Q: What does TASK give for an As vacancy near the interface of Al2O3 on cation-terminated In0.5Ga0.5As(001) (4.9 Å into the In0.5Ga0.5As from interface 1, the upper cation-terminated (001) face of In0.5Ga0.5As against Al2O3) (remark: one site in one model; one charge is only metastable; the defect moves or rebonds away from this site; the same calculation in HSE06 missed its lab check)?
A: The -1/-3 CTL relative to the In0.5Ga0.5As VBM is 1.00 eV.